Crystal & Symmetry & Theory & Remark & Result & lab value \\
\hline
Ba4GeBr3 & P2/c & r2SCAN+rVV10 & - & elastic constant (C46) 11.7 GPa & - \\
Ti4IrAu & P4/mmm & DFT (r2SCAN) & - & elastic constant (C11) 288 GPa; elastic constant (C12) 93.1 GPa; elastic constant (C13) 137 GPa; elastic constant (C33) 188 GPa; elastic constant (C44) 107 GPa; elastic constant (C66) 72.6 GPa & - \\
CuC2NH2Br & P-1 & r2SCAN+rVV10 & - & elastic constant (C44) 17.3 GPa; elastic constant (C55) 4.5 GPa; elastic constant (C66) 8.5 GPa; elastic constant (C14) 0.6 GPa; elastic constant (C15) 0.4 GPa; elastic constant (C16) -0.4 GPa & - \\
orthorhombic CoTe2 & - & DFT (r2SCAN) & - & elastic constant (C44) 40.1 GPa; elastic constant (C55) 36.7 GPa; elastic constant (C66) 51.4 GPa & - \\
Ba2ScGaS5 & Cmc21 & r2SCAN+rVV10 & - & elastic constant (C44) 19.7 GPa; elastic constant (C55) 41.0 GPa; elastic constant (C66) 33.0 GPa & - \\
Cs2SnS3 & C2/m & r2SCAN+rVV10 & - & elastic constant (C44) 1.8 GPa; elastic constant (C55) 9.8 GPa; elastic constant (C66) 2.2 GPa; elastic constant (C15) 5.2 GPa; elastic constant (C25) 0.0 GPa; elastic constant (C35) -1.8 GPa & - \\
ordered Zr1.5Ti1.5Au & Pmm2 & DFT (r2SCAN) & - & elastic constant (C11) 250 GPa; elastic constant (C12) 72.1 GPa; elastic constant (C13) 69.7 GPa; elastic constant (C22) 234 GPa; elastic constant (C23) 81.6 GPa; elastic constant (C33) 230 GPa & - \\
Ca3Fe2Si3O12 garnet & - & r2SCAN+U & - & elastic constant (C11) 285 GPa; elastic constant (C12) 90.1 GPa; elastic constant (C44) 81.9 GPa & C11 = 289 GPa (andradite, garnet, single crystal, 298 K, 96 mol% andradite), C12 = 92 GPa (andradite, garnet, single crystal, 298 K, 96 mol% andradite), C44 = 85 GPa (andradite, garnet, single crystal, 298 K, 96 mol% andradite) \\
SmCuW2O8 & P-1 & DFT (r2SCAN) & - & elastic constant (C24) 8.7 GPa; elastic constant (C25) 2.4 GPa; elastic constant (C26) 3.8 GPa; elastic constant (C34) 2.6 GPa; elastic constant (C35) -0.5 GPa; elastic constant (C36) 16.7 GPa & - \\
La2CuInS5 & Cmc21 & DFT (r2SCAN) & - & elastic constant (C44) 29.2 GPa; elastic constant (C55) 37.0 GPa; elastic constant (C66) 37.6 GPa & - \\
La3Ag2Au4 & C2/m & DFT (r2SCAN) & - & elastic constant (C11) 91.9 GPa; elastic constant (C12) 85.1 GPa; elastic constant (C13) 57.3 GPa; elastic constant (C22) 128 GPa; elastic constant (C23) 76.5 GPa; elastic constant (C33) 92.6 GPa & - \\
Cu3CdFe4O12 & Im-3 & r2SCAN+U & - & elastic constant (C11) 321 GPa; elastic constant (C12) 145 GPa; elastic constant (C44) 85.8 GPa & - \\
Bi2PdZrO6 & C2 & DFT (r2SCAN) & - & elastic constant (C44) 77.1 GPa; elastic constant (C55) 30.8 GPa; elastic constant (C66) 46.0 GPa; elastic constant (C15) 3.0 GPa; elastic constant (C25) 12.0 GPa; elastic constant (C35) 36.3 GPa & - \\
Ru4Rh3Pt2 & C2/m & DFT (r2SCAN) & - & elastic constant (C46) 3.8 GPa & - \\
MgAg7Zn4 & P-1 & DFT (r2SCAN) & - & elastic constant (C11) 134 GPa; elastic constant (C12) 71.8 GPa; elastic constant (C13) 75.7 GPa; elastic constant (C22) 164 GPa; elastic constant (C23) 57.3 GPa; elastic constant (C33) 167 GPa & - \\
YTiAu6 & Pmm2 & DFT (r2SCAN) & - & elastic constant (C44) 53.2 GPa; elastic constant (C55) 34.0 GPa; elastic constant (C66) 34.9 GPa & - \\
MnSnGeO6 & P42nm & r2SCAN+U & - & elastic constant (C11) 298 GPa; elastic constant (C12) 198 GPa; elastic constant (C13) 153 GPa; elastic constant (C33) 501 GPa; elastic constant (C44) 129 GPa; elastic constant (C66) 228 GPa & - \\
LaFeN3 & P-1 & DFT (r2SCAN) & - & elastic constant (C11) 255 GPa; elastic constant (C12) 60.8 GPa; elastic constant (C13) 109 GPa; elastic constant (C22) 171 GPa; elastic constant (C23) 69.4 GPa; elastic constant (C33) 223 GPa & - \\
CdBi2 & I4/mmm & r2SCAN+rVV10 & elastically unstable & elastic constant (C11) 11.3 GPa; elastic constant (C12) -17.4 GPa; elastic constant (C13) 4.8 GPa; elastic constant (C33) 76.8 GPa; elastic constant (C44) -5.8 GPa; elastic constant (C66) 39.5 GPa & - \\
SbP3O9 & C2221 & DFT (r2SCAN) & elastically unstable & elastic constant (C44) 8.1 GPa; elastic constant (C55) -3.4 GPa; elastic constant (C66) -4.9 GPa & - \\
Sr2YF8 & P-1 & DFT (r2SCAN) & - & elastic constant (C44) 37.2 GPa; elastic constant (C55) 48.4 GPa; elastic constant (C66) 36.4 GPa; elastic constant (C14) 6.3 GPa; elastic constant (C15) 2.1 GPa; elastic constant (C16) -10.8 GPa & - \\
LuTiO3 & Cc & r2SCAN+U & - & elastic constant (C44) 94.7 GPa; elastic constant (C55) 104 GPa; elastic constant (C66) 70.5 GPa; elastic constant (C15) -7.3 GPa; elastic constant (C25) -1.5 GPa; elastic constant (C35) -6.7 GPa & - \\
CaH4As2O8 & P-1 & DFT (r2SCAN) & - & elastic constant (C24) 12.3 GPa; elastic constant (C25) 1.4 GPa; elastic constant (C26) 1.0 GPa; elastic constant (C34) 16.8 GPa; elastic constant (C35) 1.0 GPa; elastic constant (C36) 8.0 GPa & - \\
AgMg2Nb2O8 & P-1 & DFT (r2SCAN) & - & elastic constant (C45) 2.6 GPa; elastic constant (C46) -3.4 GPa; elastic constant (C56) 2.4 GPa & - \\
Mn3(PO4)2 & P21/c & r2SCAN+U & - & elastic constant (C46) 0.7 GPa & - \\
Ca2ZnF8 & P-1 & DFT (r2SCAN) & - & elastic constant (C45) -5.9 GPa; elastic constant (C46) -0.4 GPa; elastic constant (C56) 9.2 GPa & - \\
C6H4BaN2O5 & P-1 & r2SCAN+rVV10 & - & elastic constant (C24) -4.4 GPa; elastic constant (C25) -0.8 GPa; elastic constant (C26) 0.6 GPa; elastic constant (C34) -14.1 GPa; elastic constant (C35) -3.1 GPa; elastic constant (C36) 2.9 GPa & - \\
Ti3Cu4Ge2 & P-62m & DFT (r2SCAN) & - & elastic constant (C11) 246 GPa; elastic constant (C12) 91.4 GPa; elastic constant (C13) 120 GPa; elastic constant (C33) 219 GPa; elastic constant (C44) 99.2 GPa & - \\
La2TiRh4Si3 & P-4m2 & DFT (r2SCAN) & - & elastic constant (C11) 217 GPa; elastic constant (C12) 116 GPa; elastic constant (C13) 116 GPa; elastic constant (C33) 191 GPa; elastic constant (C44) 54.1 GPa; elastic constant (C66) 70.0 GPa & - \\
ZnIn4Ga & I422 & DFT (r2SCAN) & - & elastic constant (C11) 55.7 GPa; elastic constant (C12) 40.2 GPa; elastic constant (C13) 46.2 GPa; elastic constant (C33) 51.4 GPa; elastic constant (C44) 8.2 GPa; elastic constant (C66) 10.2 GPa & - \\
Ni13In9 & C2/m & DFT (r2SCAN) & - & elastic constant (C44) 60.0 GPa; elastic constant (C55) 37.7 GPa; elastic constant (C66) 43.8 GPa; elastic constant (C15) 3.9 GPa; elastic constant (C25) 6.5 GPa; elastic constant (C35) -5.7 GPa & - \\
NbCoB & P-62m & DFT (r2SCAN) & - & elastic constant (C11) 461 GPa; elastic constant (C12) 129 GPa; elastic constant (C13) 194 GPa; elastic constant (C33) 420 GPa; elastic constant (C44) 204 GPa & - \\